{"formula": "BaSe₂ (barium diselenide)", "sg": "I4/mmm", "xc": "PBE+D3(BJ)", "mass density [g/cm^3]": 5.118, "mean distance to the closest neighbouring atom [Å]": 2.723, "cell parameter a [Å]": 4.392, "cell length c [Å]": 9.933, "average Ba-site bond length (8 nearest neighbors) [Å]": 3.333, "expt.": "BaSe2 (ThC2 type, C2/c): density 4.94 g/cm³ (X-ray diffraction)"}
{"formula": "Ga₂NP", "sg": "P-6m2", "xc": "rVV10", "mass density [g/cm^3]": 3.675, "mean distance to the closest neighbouring atom [Å]": 2.112, "cell parameter a [Å]": 3.658, "cell length c [Å]": 7.191, "average Ga-site bond length (3 nearest neighbors) [Å]": 2.112}